Simulation summary

Formula & Case & Functional & ⁶⁹Ga quadrupolar coupling constant C$_Q$ [MHz] & Local spin population from Voronoi analysis [electrons] \\
\hline
beta-gallium oxide & Be substituting for Ga adjacent to Li substituting for Ga, charge 0, spin 1/2, on the Ga site with 4 O at a mean 1.84 Å and the Ga site with 4 O at a mean 1.84 Å, about C1 symmetry, nucleus: Ga with 6 O at 1.94 to 2.08 Å, 1.96 Å from the atom with the most spin & r²SCAN on HSE06 geometries & 11.2 & -0.005 \\
gallium nitride (GaN) & Ru substituting for Ga, charge 0, spin 1/2, about Cs symmetry, nucleus: Ga with 4 N at 1.94 to 1.96 Å, 3.11 Å from the atom with the most spin, mean of 2 alike & PBEsol on HSE06 geometries & -4.58 & 0.001 \\